First-principles data

Q: What does PBEsol give for the (110) facet of Ag<sub>3</sub>CuAl<sub>2</sub> in No. 99 (4.3 Å slab)?
A: The surface energy is 1.12 J/m².

Task: estimate the OFR2 result for Ba<sub>3</sub>Ta<sub>2</sub>CrO<sub>9</sub> in No. 164.
Answer: net magnetic moment 0.13 μB per atom

Q: What does LDA give for Bi<sub>3</sub>Se<sub>4</sub> in No. 166?
A: The density of states within about 0.4 eV of the Fermi level is 0.365 states/eV per atom.

Q: What does TPSS give for a neutral missing Ba atom (V<sub>Ba</sub>) in BaCaZn<sub>2</sub>Ga<sub>2</sub> in No. 164 (24-atom supercell)?
A: The density of states within about 0.4 eV of the Fermi level is 0.531 states/eV per atom.

Q: What does r²SCAN give for the (110) facet of NiCuAl<sub>2</sub> in No. 123 (8.2 Å slab)?
A: The calculated band gap is 0.00 eV.

Q: What does r²SCAN give for CoPtNiAl in No. 8?
A: The density of states within about 0.4 eV of the Fermi level is 0.777 states/eV per atom, the spin polarisation near the Fermi level is -44.49 % and the largest spin moment on one atom is 1.728 μB.

Task: estimate the PBEsol result for Mg<sub>2</sub>MnGaN<sub>4</sub> in No. 31.
Answer: elastic Debye temperature 566.1 K

Task: estimate the PBEsol result for the (10-10) facet of Y<sub>2</sub>GaTe in No. 166 (9.3 Å slab).
Answer: work function 3.23 eV